Formula  Case  Functional  Remark  Result
anatase TiO₂  pair made of a H interstitial defect and a H interstitial defect (Hᵢ–Hᵢ), charge +2, C2h symmetry, atom: the other of the defect's two H, with 1 O as neighbours  r2SCAN meta-GGA  -  largest eigenvalue of the on-site force-constant matrix (all other atoms held fixed) 44.6 eV/Å²; on-site force constant along the intermediate principal axis (all other atoms fixed) 3.05 eV/Å²; on-site force constant along the softest direction (all other atoms fixed) 2.06 eV/Å²; decrease in harmonic zero-point energy on replacing hydrogen with deuterium 90 meV
reaction Sc(MeCp)3* → Sc(cyclo[C(CH2)CHCHCHCH])(MeCp)2* + H* on Al/Sc-terminated Al3Sc(111)  -  harmonic transition-state theory on r2SCAN+rVV10//rev-vdW-DF2  the same calculation in rev-vdW-DF2 missed its lab check on barriers; a bond is so stretched that an adsorbate may be little more than its pieces  log10 of the reverse rate constant in s⁻¹ at 300 °C, per site at unit coverages 0.8